{"formula": "Hf3SSe5", "sg": "R3", "case": "nanosheet, 2-layer stack", "xc": "r2SCAN+D3(BJ)", "conduction-band effective mass [m₀]": 0.39}
{"formula": "ordered Hg0.5Zn0.5S", "sg": "P3m1", "xc": "DFT (LDA)", "conduction-band effective mass [m₀]": 0.07}